Calculated properties

According to PBEsol, trigonal Co1 Ni1 Pt1 (No. 156) (+3% equibiaxial strain in (11$\bar{2}$0), other strain components zero) (remark: doubtful) has a strain energy of 35.68 meV per atom. At the PET-OMAD-S (machine-learned potential) level, tetragonal Ag2 Ca1 Ge2 (No. 139) (biaxially strained by +4.5% in the (001) plane) shows a strain energy of 20.00 meV per atom and a mean biaxial stress (tension positive) of 3.464 GPa. At the rev-vdW-DF2 level, rhombohedral ordered Bi$_2$Se$_{1.5}$Te$_{1.5}$ (No. 160) (under uniaxial strain of +0.8% in the [11$\bar{2}$0] direction) shows a strain energy of 0.328 meV per atom and a σ$_{uniaxial}$ (tensile > 0) of 0.420 GPa. At the LAK level, monoclinic ordered LiSn$_{0.5}$Ge$_{0.5}$S$_2$ (No. 8) (-1.5% equibiaxial strain in (100), other strain components zero) shows a strain energy of 3.279 meV per atom and a mean biaxial stress (tension positive) of -1.571 GPa. According to r²SCAN, double perovskite LiLa$_2$NbO$_6$ (biaxially strained by +2.4% in the (001) plane) has a strain energy of 6.574 meV per atom and a mean biaxial stress (tension positive) of 3.485 GPa. According to r²SCAN, WTiO4 (I41md) (+0.8% biaxial strain in the (001) plane) has a strain energy of 1.577 meV per atom and a mean biaxial stress (tension positive) of 2.941 GPa. According to PBEsol, a free-standing 2D crystal of Ge1 Se6 Sn2 (strained -0.5% along both in-plane axes) has a strain energy of 0.677 meV per atom and an average in-plane stress (tensile positive) of -0.453 N/m. At the MACE-MPA-0 (machine-learned potential) level, rhombohedral Cr1 Cs1 Te2 (No. 160) (+1% equibiaxial strain in (0001), other strain components zero) shows a strain energy of 1.520 meV per atom and a mean biaxial stress (tension positive) of 0.704 GPa. According to rigid-ion Morse (force field), Ruddlesden–Popper Sr3Ti2O7 (I4/mmm) (-0.75% biaxial strain in the (100) plane) has a strain energy of 1.065 meV per atom and a mean biaxial stress (tension positive) of -1.749 GPa. At the PET-MAD-S 1.6 (machine-learned potential) level, monoclinic Mo3 Nb2 Ta1 (No. 10) (biaxially strained by -0.5% in the (001) plane) shows a strain energy of 0.551 meV per atom and a mean biaxial stress (tension positive) of -1.060 GPa. At the PET-OMat-S (machine-learned potential) level, Co5Cu (P2/m) (+3% biaxial strain in the (010) plane, other dimensions held) shows a strain energy of 24.73 meV per atom and a mean biaxial stress (tension positive) of 11.23 GPa. At the PET-OMat-S (machine-learned potential) level, monoclinic Ag1 Al4 Ba2 Mg1 (No. 12) (under uniaxial strain of +0.8% in the [010] direction) shows a strain energy of 0.272 meV per atom and a σ$_{uniaxial}$ (tensile > 0) of 0.390 GPa. According to PET-OMAD-S (machine-learned potential), tetragonal Bi2 Ga1 In2 P1 (No. 119) ([001], [110] shear strain component = +3.6%) has a strain energy of 3.261 meV per atom and a shear stress component of 0.912 GPa. At the GFN1-xTB (tight binding) level, orthorhombic Co1 Ni3 Si8 (No. 65) (+2.25% equibiaxial strain in (010), other strain components zero) shows a strain energy of 10.13 meV per atom and a mean biaxial stress (tension positive) of 4.397 GPa. At the PBEsol level, NbCu7 (Fm-3m) (+0.8% biaxial strain in the (001) plane) (remark: doubtful) shows a strain energy of 0.681 meV per atom and a spin polarisation of the electronic states near the Fermi level of 25.42 %. At the PET-OMat-S (machine-learned potential) level, tetragonal Co1 In3 (No. 136) (under uniaxial strain of +0.75% in the [110] direction) shows a strain energy of 0.286 meV per atom and a σ$_{uniaxial}$ (tensile > 0) of 0.599 GPa. At the PBEsol level, CdBiAsO5 (P-1) (+3% biaxial strain in the (001) plane, other dimensions held) shows a strain energy of 8.509 meV per atom and a mean biaxial stress (tension positive) of 3.253 GPa. At the r²SCAN level, bismite (Bi$_2$O$_3$) (biaxially strained by +3% in the (001) plane) shows a strain energy of 8.654 meV per atom and a mean biaxial stress (tension positive) of 2.790 GPa. According to r²SCAN, monoclinic Cu1 Nb1 O3 (No. 12) (under uniaxial strain of +1.5% in the [100] direction) has a strain energy of 0.561 meV per atom and a σ$_{uniaxial}$ (tensile > 0) of 1.117 GPa. According to PBEsol, Ga6N2P3As (P3m1) (+1.5% shear strain between [1-100] and [0001]) has a strain energy of 0.563 meV per atom and a shear stress component of 0.685 GPa. At the PBEsol level, rhombohedral Al6 C3 N2 (No. 166) (under uniaxial strain of -0.5% in the [1$\bar{1}$00] direction) shows a strain energy of 0.222 meV per atom and a σ$_{uniaxial}$ (tensile > 0) of -1.304 GPa. According to r²SCAN, monoclinic La4 O7 Pd1 (No. 12) (under uniaxial strain of +0.5% in the [001] direction) has a strain energy of 0.102 meV per atom and a σ$_{uniaxial}$ (tensile > 0) of 0.592 GPa. According to PET-OMAD-S (machine-learned potential), delta-NbNi$_3$ (under uniaxial strain of -3% in the [100] direction) has a strain energy of 9.762 meV per atom and a σ$_{uniaxial}$ (tensile > 0) of -8.892 GPa. According to GFN1-xTB (tight binding), rock-salt InP (Fm-3m) (+2.4% uniaxial strain along [110]) has a strain energy of 2.636 meV per atom and a σ$_{uniaxial}$ (tensile > 0) of 1.802 GPa. At the PET-OMat-S (machine-learned potential) level, tetragonal Al5 Co4 Mn1 (No. 123) (uniaxial strain ∥ [100]: +1.5%, transverse dimensions constant) shows a strain energy of 2.137 meV per atom and a σ$_{uniaxial}$ (tensile > 0) of 3.729 GPa. At the PET-OMat-S (machine-learned potential) level, Si2GeSn (P2/m) (+0.5% biaxial strain in the (010) plane) shows a strain energy of 0.525 meV per atom and a mean biaxial stress (tension positive) of 0.652 GPa. At the r²SCAN level, α-PbO2-type GeO$_2$ (-3% equibiaxial strain in (010), other strain components zero) shows a strain energy of 35.96 meV per atom and a mean biaxial stress (tension positive) of -21.53 GPa. According to TM, rhombohedral Pt (No. 166) (biaxially strained by +2% in the (0001) plane) (remark: doubtful) has a strain energy of 13.57 meV per atom. At the PET-OMAD-S (machine-learned potential) level, orthorhombic Ca3 La1 Se4 (No. 65) (uniaxial strain ∥ [010]: -2.25%, transverse dimensions constant) shows a strain energy of 5.662 meV per atom and a σ$_{uniaxial}$ (tensile > 0) of -3.240 GPa. According to PET-OMAD-S+D3(BJ) (machine-learned potential), β-V$_2$O$_5$ (No. 11) (biaxially strained by +2% in the (001) plane) has a strain energy of 7.001 meV per atom and a mean biaxial stress (tension positive) of 4.913 GPa. According to r²SCAN, tetragonal Ag1 Cu2 Li1 Se4 Zr1 (No. 111) ([001], [100] shear strain component = +3%) has a strain energy of 0.969 meV per atom and a shear stress component of 0.445 GPa. According to PBEsol, zinc blende HgSe (No. 216) ([110], [001] shear strain component = +3.6%) has a strain energy of 2.546 meV per atom and a shear stress component of 0.793 GPa.